compound, space group, case, theory, remark, 0–0 transition energy for electron capture starting from charge state +1 [eV], "lattice reorganization energy λ (e⁻ capture, initial q = +1) [eV]", "⟨ħω⟩ (e⁻ capture, initial q = +1) [meV]", lower-bound Huang-Rhys factor for capture of an electron by the defect with charge +1, classical electron capture barrier ΔEb (initial charge +1) [eV], luminescence band maximum for radiative capture of an electron by the defect with charge +1 [eV]
ScPSe3S, "P-1, No. 2", vacancy on the S sublattice, r²SCAN+rVV10 with HSE06 band edges, further charges may be stable, 1.60, 0.53, 32, 16.8, 0.53, 1.06